Calculated properties

a mean-field microkinetic model on rev-vdW-DF2 (worse than guessing on published processes) predicts that thermal ALD growth of Ru on Ru(0001) with Ru(cod)(CO)3 in the first half-cycle and (CH3)2NNH2 in the second (doses: 10 Pa for 2 s then 100 Pa for 10 s, with 5 s purges, cod: 1,5-cyclooctadiene) (remark: this model missed its lab check; the model has no sink for the precursor's carbon, so any that stays limits growth; no growth of Ru, with solid C favoured; that may be false, as this functional puts deposition too far uphill) has a net Ru growth per cycle (100 °C) of 0.00 atoms/nm², a net Ru growth per cycle (200 °C) of 0.00 atoms/nm², a net Ru growth per cycle (300 °C) of 0.00 atoms/nm² and a net Ru growth per cycle (400 °C) of 0.00 atoms/nm². a mean-field microkinetic model on r2SCAN+rVV10//rev-vdW-DF2 (worse than guessing on published processes) gives thermal ALD of RuSi on Ru/Si-terminated CsCl-type RuSi(110) from Ru(chd)(CO)3, then SiH2Cl2 (doses: 10 Pa for 2 s then 100 Pa for 10 s, with 5 s purges, chd: 1,3-cyclohexadiene) (remark: this model missed its lab check; growth from the precursor alone may be false; the model has no sink for the precursor's carbon, so any that stays limits growth; some by-products' volatility is assumed; no growth of RuSi, with solid SiC favoured; that may be false, as this functional puts deposition too far uphill; not yet steady) a net Ru growth per cycle (100 °C) of 0.012 atoms/nm² and a net Si growth per cycle (100 °C) of 0.018 atoms/nm².